crystal & case & functional & remark & result \\
\hline
Ru segregated at the Σ7 (321)[1̄11] symmetric tilt grain boundary in fcc Cu & substitutional at the most open Cu site, one solute per 0.96 nm² & r2SCAN meta-GGA & this method missed its lab check & ΔE_seg (bulk Cu substitutional reference, negative = exothermic segregation) -0.15 eV \\
interfacial Au in the Cu(111)/SiO₂(0001) coincidence interface (crystalline SiO₂, α-quartz structure, O-terminated) & 1 solute per 0.66 nm², 4:1 surface unit cell match, twist angle 0°, SiO₂ strain 2.8% and 2.8% & r2SCAN meta-GGA & not checked against measurements; an idealized interface, with no sites tried inside the SiO2 & impurity segregation energy from substitutional solution in bulk copper, energetically most favourable site (negative if bound) -0.22 eV \\